When a surface Ru atom (bonded to H and 9 Ru; level with the adsorbate-free surface's top heavy atom) beside reacted GaEt3 (split into C2H5Ga (on Ru) and 2 × C2H5 (on Ru)) on bare Ru(0001) (coverage 0.99 per nm²) is calculated with r2SCAN+rVV10 (remark: other products may be lower), the ruthenium–hydrogen bond length is 2.05 Å, the Ru-Ru bond length (min) is 2.56 Å and the longest Ru-Ru bond distance is 2.74 Å.
When a surface Ru atom (bonded to H, 6 Al and 4 Ru, and to C of the adsorbate; 0.1 Å above the adsorbate-free surface's top heavy atom; one of 2 alike) beside reacted Ru(EtCp)2 (split into C14H17Ru (on Al and Ru) and H (on Ru)) on pristine RuAl (110) facet (adsorption density 1.00 nm⁻²) is calculated with r2SCAN+rVV10 (remark: other products may be lower), the ruthenium–hydrogen bond length is 2.01 Å, the length of the shortest ruthenium–aluminum bond is 2.55 Å, the largest bond length d(Ru–Al) is 2.65 Å, the Ru-Ru bond length (min) is 3.00 Å, the longest Ru-Ru bond distance is 3.05 Å and the interatomic distance of the Ru-C bond (substrate to adsorbate) is 2.29 Å.